DFT results

crystal, symmetry, functional, mean atomic volume [Å^3/atom]
Ba2Os2Ir2B, Imm2, DFT (r2SCAN), 20.6